Simulation summary

CrSCl (Pmmn); r²SCAN+rVV10 shifted to the HSE06 gap; coefficient of direct absorption for 589 nm light 7.2 per μm
a-Hf33.33O66.67 (at.%), Cu_Hf; HSE06 (remark: this method missed its lab check; a learned potential made the glass); standard deviation over sites of the vertical charge transition level above the VBM, charge -1 to -2 0.37 eV; standard deviation over sites of the vertical charge transition level above the VBM, charge -2 to -1 0.31 eV; standard deviation over sites of the vertical charge transition level above the VBM, charge -2 to -3 0.54 eV; standard deviation over sites of the vertical charge transition level above the VBM, charge -3 to -2 0.31 eV
Zr-Cu-Au compound ZrCuAu (P-6m2), Au-197 Mossbauer data; r2SCAN; gold quadrupole splitting Δ 2.71 mm/s; principal EFG component Vzz at the Au site 25.5 ×10²¹ V/m²; η of the EFG at Au 0.00
P63/mmc BaAgSb(11-20) on Fdd2 Sr3P4(100); r²SCAN+rVV10; interfacial work of separation 0.68 J/m^2; interfacial dipole 0.06 eV